Simulation summary

Formula; System; Functional; Remark; Initial-state O 1s binding-energy shift (relative to its element's mean in the defect-free film) [eV]; Initial-state O 1s binding-energy shift (relative to the same atom without the defect) [eV]
amorphous In-Zn oxide (In:Zn = 2:1); "O atom (of a hydroxyl; neighbours Zn at 1.98 Å (which has 4 O), In at 2.21 Å (3 O); H at 0.980 Å; 0.98 Å from the defect) at interstitial H (charge -1; as a hydroxyl; nearest metals Zn at 2.4 Å, In at 2.5 Å, Zn at 2.6 Å, In at 2.8 Å and In at 3.1 Å)"; DFT (r2SCAN); "not checked against measurements; a learned potential made the glass; metals trap two of the electrons, and in HSE06 such forms are almost never as stable as charge +1; includes a lasting rearrangement of the glass; without the cell's charged background, about 0.2 eV higher per unit of positive charge; with the core hole its sign may differ"; 0.43; 0.83
amorphous In-Ga-Zn-O (In:Ga:Zn = 4:1:1); "O atom (bonded to 3 In; 2.83 Å from the defect) at an O vacancy (charge +2; the missing O was bonded to 2 In and 1 Ga; nearest metals In at 2.5 Å, Ga at 2.6 Å, In at 2.6 Å, In at 3.2 Å and In at 3.5 Å)"; DFT (r2SCAN); "not checked against measurements; a learned potential made the glass; without the cell's charged background, about 0.2 eV higher per unit of positive charge; with the core hole its sign may differ"; -0.35; -0.10